Formula & System & Theory & Remark & Result \\
\hline
5-layer stack of MoS2 in AbA BcB CbC BaB AcA stacking & stacking order: bottom → top, anions: uppercase & rev-vdW-DF2 & not checked against measurements & site-averaged electrostatic potential difference φ_2 − φ_1 (layers indexed bottom to top) -53.0 mV; site-averaged electrostatic potential difference φ_3 − φ_2 (layers indexed bottom to top) -1.2 mV; site-averaged electrostatic potential difference φ_4 − φ_3 (layers indexed bottom to top) -61.7 mV; site-averaged electrostatic potential difference φ_5 − φ_4 (layers indexed bottom to top) -71.2 mV \\
a 4-layer stack of WS2 in AbA BcB CbC BaB stacking & sites lettered from the bottom, anions in capitals & r2SCAN+rVV10 & not checked against measurements & site-averaged electrostatic potential difference φ_2 − φ_1 (layers indexed bottom to top) -46.8 mV; Δn$_e$ transferred upwards from layer 1 to layer 2 1.61 ×10¹² cm⁻²; site-averaged electrostatic potential difference φ_3 − φ_2 (layers indexed bottom to top) -0.3 mV; Δn$_e$ transferred upwards from layer 2 to layer 3 -0.06 ×10¹² cm⁻²; site-averaged electrostatic potential difference φ_4 − φ_3 (layers indexed bottom to top) -60.3 mV; Δn$_e$ transferred upwards from layer 3 to layer 4 1.70 ×10¹² cm⁻² \\
5-layer stack of WSe2 in AbA BcB CaC BcB CbC stacking & stacking order: bottom → top, anions: uppercase & LDA & not checked against measurements & site-averaged electrostatic potential difference φ_2 − φ_1 (layers indexed bottom to top) -52.2 mV; site-averaged electrostatic potential difference φ_3 − φ_2 (layers indexed bottom to top) -63.0 mV; site-averaged electrostatic potential difference φ_4 − φ_3 (layers indexed bottom to top) 61.7 mV; site-averaged electrostatic potential difference φ_5 − φ_4 (layers indexed bottom to top) -12.1 mV \\
a 4-layer stack of H-MoTe2 in AbA CaC AbA BaB stacking & sites lettered from the bottom, anions in capitals & rev-vdW-DF2 & not checked against measurements & site-averaged electrostatic potential difference φ_2 − φ_1 (layers indexed bottom to top) 62.5 mV; site-averaged electrostatic potential difference φ_3 − φ_2 (layers indexed bottom to top) -53.0 mV; site-averaged electrostatic potential difference φ_4 − φ_3 (layers indexed bottom to top) -11.2 mV \\
a 4-layer stack of BN in Ab Bc Cb Ba stacking & sites lettered from the bottom, anions in capitals & optB86b-vdW & not checked against measurements & site-averaged electrostatic potential difference φ_2 − φ_1 (layers indexed bottom to top) 161.2 mV; site-averaged electrostatic potential difference φ_3 − φ_2 (layers indexed bottom to top) 7.0 mV; site-averaged electrostatic potential difference φ_4 − φ_3 (layers indexed bottom to top) 114.7 mV \\
a 3-layer stack of MoSe2 in AbA BcB AbA stacking & sites lettered from the bottom, anions in capitals & rev-vdW-DF2 with spin-orbit coupling & not checked against measurements & site-averaged electrostatic potential difference φ_2 − φ_1 (layers indexed bottom to top) -40.6 mV; site-averaged electrostatic potential difference φ_3 − φ_2 (layers indexed bottom to top) 40.6 mV \\
4-layer stack of InSe in AbbA BccB CaaC BccB stacking & stacking order: bottom → top, anions: uppercase & HSE06 on r2SCAN+rVV10 geometries & not checked against measurements & site-averaged electrostatic potential difference φ_2 − φ_1 (layers indexed bottom to top) 13.6 mV; site-averaged electrostatic potential difference φ_3 − φ_2 (layers indexed bottom to top) 0.1 mV; site-averaged electrostatic potential difference φ_4 − φ_3 (layers indexed bottom to top) -13.0 mV \\